## a-SiO2 slab with 4.1 surface OH per nm², dimethylbis(methylcyclopentadienyl)hafnium adsorbed on a full inhibitor layer of (dimethylamino)trimethylsilane (bound by SiMe3(NMe2) + H* → SiC3H9* + C2H7N; 2.8 per nm²), less one molecule per cell,, at a gas pressure of 10 Pa, in a 1.45 nm² simulation cell
transition-state theory on r²SCAN+rVV10 results
remark: not checked against measurements; one patch of a glass that a learned potential made; the slab has a lower form; with estimated vibrations
log10 θ_mol,eq (fractional, non-reactive) at 250 °C: -7.3

## a-Al2O3 slab with 7.2 surface OH per nm², MoO2Cl2 adsorbed on a full inhibitor layer of dichlorodimethylsilane (bound by SiMe2Cl2 + H* → SiC2H6Cl* + HCl; 3.6 per nm²), at a gas pressure of 10 Pa, in a 1.11 nm² simulation cell
transition-state theory on rev-vdW-DF2//r²SCAN+rVV10 results
remark: not checked against measurements; one patch of a glass that a learned potential made; the slab has a lower form; with estimated vibrations
log10 θ_mol,eq (fractional, non-reactive) at 400 °C: -10.6

## amorphous TiO2 with 4.1 OH per nm², MoO2Cl2 adsorbed on a full inhibitor layer of butylphosphonic acid (bound by BuPO3H2 + OH* → PC4H10O3* + H2O; 3.4 per nm²), less one molecule per cell,, 1.46 nm² cell, gas at 10 Pa
transition-state theory on optB88-vdW//r²SCAN+rVV10 results
remark: not checked against measurements; one patch of a glass that a learned potential made; the reference layer relaxed to a lower form; with estimated vibrations
log10 θ_mol,eq (fractional, non-reactive) at 400 °C: -7.1

## bare Ru(0001), (2,4-dimethylpentadienyl)(ethylcyclopentadienyl)ruthenium adsorbed on a full inhibitor layer of bis(dimethylamino)dimethylsilane (bound by SiMe2(NMe2)2 → SiC6H17N2* + ½ H2; 1.9 per nm²), 1.57 nm² cell, gas at 10 Pa
transition-state theory on r²SCAN+rVV10 results
remark: not checked against measurements; with estimated vibrations
log10 θ_mol,eq (fractional, non-reactive) at 250 °C: -8.0

## β-Si3N4(0001) slab carrying 6.0 OH and 6.0 NH surface groups per nm², bis(ethylcyclopentadienyl)ruthenium adsorbed, at a gas pressure of 10 Pa, in a 1.50 nm² simulation cell
transition-state theory on r²SCAN+rVV10 results
remark: not checked against measurements; the slab has a lower form
log10 θ_mol,eq (fractional, non-reactive) at 250 °C: -6.2

## Cu (111), bare, RuO4 adsorbed on a full inhibitor layer of butylamine (bound by BuNH2 → C4H10N* + ½ H2; 6.1 per nm²), at a gas pressure of 10 Pa, in a 1.48 nm² simulation cell
transition-state theory on r²SCAN+rVV10 results
remark: not checked against measurements; it binds more strongly between the inhibitors; the adsorbed precursor is ionized, so this holds only at about one per cell; with estimated vibrations
log10 θ_mol,eq (fractional, non-reactive) at 250 °C: -4.0

## Co (0001), bare, bis(ethylcyclopentadienyl)ruthenium adsorbed on a full inhibitor layer of acetic acid (bound by AcOH → C2H3O2* + ½ H2; 6.8 per nm²), at a gas pressure of 10 Pa, in a 1.47 nm² simulation cell
transition-state theory on rev-vdW-DF2//r²SCAN+rVV10 results
remark: not checked against measurements; with estimated vibrations
log10 θ_mol,eq (fractional, non-reactive) at 250 °C: -9.7

## bare TiN(100), ethanol adsorbed, 1.16 nm² cell, gas at 10 Pa
transition-state theory on optB88-vdW//r²SCAN+rVV10 results
remark: not checked against measurements
log10 θ_mol,eq (fractional, non-reactive) at 250 °C: -4.8

## bare W(110), tetrakis(dimethylamido)hafnium adsorbed on a full inhibitor layer of butylamine (bound by BuNH2 → C4H10N* + ½ H2; 6.1 per nm²), 1.48 nm² cell, gas at 10 Pa
transition-state theory on rev-vdW-DF2//r²SCAN+rVV10 results
remark: not checked against measurements; with estimated vibrations
log10 θ_mol,eq (fractional, non-reactive) at 250 °C: -11.2

## bare Mo(110), bis(tert-butylimido)bis(dimethylamido)molybdenum adsorbed on a full inhibitor layer of (dimethylamino)trimethylsilane (bound by SiMe3(NMe2) → SiC5H14N* + ½ H2; 2.0 per nm²), 1.54 nm² cell, gas at 10 Pa
transition-state theory on r²SCAN+rVV10 results
remark: not checked against measurements; the inhibitors move aside, over an unknown barrier; with estimated vibrations
log10 θ_mol,eq (fractional, non-reactive) at 250 °C: -4.2

## Cu2O(100) with bridging OH at an areal density of 5.6/nm², standing in for copper's native oxide, MoCl5 adsorbed on a full inhibitor layer of aniline (bound by aniline + OH* → C6H6N* + H2O; 4.2 per nm²), less one molecule per cell,, at a gas pressure of 10 Pa, in a 1.43 nm² simulation cell
transition-state theory on r²SCAN+rVV10 results
remark: not checked against measurements; the adsorbed precursor is ionized, so this holds only at about one per cell; with estimated vibrations
log10 θ_mol,eq (fractional, non-reactive) at 400 °C: 0.0

## a-HfO2 slab with 6.7 surface OH per nm², MoO2Cl2 adsorbed on a full inhibitor layer of acetylacetone (enol) (bound by Hacac + OH* → C5H7O2* + H2O; 3.3 per nm²), at a gas pressure of 10 Pa, in a 1.19 nm² simulation cell
transition-state theory on r²SCAN+rVV10 results
remark: not checked against measurements; one patch of a glass that a learned potential made; with estimated vibrations
log10 θ_mol,eq (fractional, non-reactive) at 400 °C: -8.4